Calculations on an O vacancy with added 2 H near the interface of amorphous Al2O3 on amorphous InGaZn4O7 (0.2 Å into the amorphous Al2O3 from interface 1) with hybrid DFT (HSE06) (remark: one site in one model; a metastable level; this method missed its lab check) yield a thermodynamic charge-state transition energy (+1/0) measured from the valence band top of amorphous InGaZn4O7 of 0.59 eV.
With DFT (r2SCAN), we obtain for interstitial O near the a-HfO2/a-InGaZn4O7 interface (d = 1.2 Å from interface 1 into a-HfO2, bonding: 2 O (q = +2), 2 Hf + 1 Zn (q = -2)) (remark: one site in one model; the glass itself may hold the carrier; includes a wider rearrangement of the stack; the defect moves or rebonds away from this site; the same calculation in HSE06 missed its lab check) a thermodynamic charge-state transition energy (0/-2) measured from the valence band top of amorphous InGaZn4O7 of 0.97 eV.